Simulation summary

hexagonal Y5Si3 [P63/mcm, #193], Zn(Si), substituted fraction x = 1/12 by PBEsol → N(E) within ~0.4 eV of EF 0.759 states/eV per atom